Calculated properties

Within optB88-vdW, Au_Cu in CuNiMg2 [Fm-3m] (1/8 substitution) is found to have a density of states within about 0.4 eV of the Fermi energy of 0.432 states/eV per atom.

Within rev-vdW-DF2, Hf_Zr (site 1 of 2) in ordered Zr0.8Ti0.2C [C2/m] (1/12 substitution) is found to have a density of states within about 0.4 eV of the Fermi energy of 0.167 states/eV per atom.

Within PBEsol, neutral Va_C (next to 1 Nb and 5 Zr) in NbZr3C4 [Cmmm] (32 atoms/cell) is found to have a density of states within about 0.4 eV of the Fermi energy of 0.249 states/eV per atom.

Within r²SCAN, In5ZnRh2 [P42/m] is found to have a density of states within about 0.4 eV of the Fermi energy of 0.312 states/eV per atom.

Neutral Rh_Ni in Ni4RhTa [F-43m] (24 atoms/cell) was studied in PBEsol, where its density of states within about 0.4 eV of the Fermi energy equals 1.108 states/eV per atom.

C14 Laves phase Co2Nb was studied in BEEF-vdW, where its density of states within about 0.4 eV of the Fermi energy equals 1.588 states/eV per atom, its spin polarization around the Fermi energy equals -12.83 % and its maximum site-projected spin moment equals 1.130 μ_B.

Sr_Ba (6-fold site) in AuBa8N2 [C2/m] (x_Sr = 4.17%) was studied in HSEsol, where its density of states within about 0.4 eV of the Fermi energy equals 0.687 states/eV per atom.

Pt8Sc2As [P4/mmm] was studied in PBEsol, where its density of states within about 0.4 eV of the Fermi energy equals 0.410 states/eV per atom.

Ga4ZnLiCo6 [I4/mmm] was studied in PBEsol, where its density of states within about 0.4 eV of the Fermi energy equals 0.896 states/eV per atom, its Voigt–Reuss–Hill shear modulus equals 92.83 GPa, its E_Hill equals 236.7 GPa, its maximum zone-centre phonon frequency ω_max of the modelled cell equals 494.4 cm⁻¹, its alloy formation enthalpy from the P4/mmm parent compounds Co3ZnGa2 and Co3LiGa2 equals -22.59 meV per atom and its Hill-averaged Poisson ratio equals 0.275.

Within r2SCAN+D3(BJ)-ATM, a neutral H interstitial in AuAg14Zn [Amm2] (32-atom cell) is found to have a density of states within about 0.4 eV of the Fermi energy of 0.240 states/eV per atom.

In4Co [Pm-3m] was studied in PBEsol, where its density of states within about 0.4 eV of the Fermi energy equals 0.483 states/eV per atom, its Voigt–Reuss–Hill shear modulus equals 20.70 GPa, its E_Hill equals 55.64 GPa, its elastic stiffness c11 equals 145.9 GPa, its elastic stiffness c12 equals 16.34 GPa and its elastic stiffness c44 equals 7.20 GPa.

Within r²SCAN, Ta substituting for W in C14 Be2W [P63/mmc] (1 in 12) is found to have a density of states within about 0.4 eV of the Fermi energy of 0.240 states/eV per atom.

Within r²SCAN, Te substituting for As in Rb4PtAs2 [R-3m] (1 in 8) is found to have a density of states within about 0.4 eV of the Fermi energy of 0.684 states/eV per atom.

Zr4C3P [R-3m] was studied in HSE06, where its density of states within about 0.4 eV of the Fermi energy equals 0.135 states/eV per atom.

NiRh2Ge [Fm-3m] was studied in PBEsol, where its density of states within about 0.4 eV of the Fermi energy equals 1.143 states/eV per atom, its spin polarization around the Fermi energy equals -37.09 % and its maximum site-projected spin moment equals 0.539 μ_B.

Within HSE06, Ru_Fe (site 3 of 3) in Fe3MnB4 [Pmm2] (1/12 substitution) is found to have a density of states within about 0.4 eV of the Fermi energy of 0.236 states/eV per atom, a spin polarization around the Fermi energy of -28.31 %, a total spin moment ms of the cell of 36.08 μ_B and a maximum site-projected spin moment of 2.932 μ_B.